DFT results

m-ZrO2, vanadium atom occupying a Zr lattice site, q = -2, S = 3/2, approximately C1 symmetry by PBEsol on HSE06 geometries => combined contribution of all oxygen atoms to the net spin magnetisation 0.30 electrons, combined contribution of all vanadium atoms to the net spin magnetisation 2.49 electrons, combined contribution of all zirconium atoms to the net spin magnetisation 0.21 electrons
antiferrodistortive TiSrO3, Ru(Ti), 0 charge state, S = 1, near-C1 symmetry by DD-PBE0 on HSE06 geometries (remark: some of the distortion may be the host's own) => combined contribution of all oxygen atoms to the net spin magnetisation 0.57 electrons, combined contribution of all ruthenium atoms to the net spin magnetisation 1.41 electrons, combined contribution of all strontium atoms to the net spin magnetisation 0.01 electrons, combined contribution of all titanium atoms to the net spin magnetisation 0.02 electrons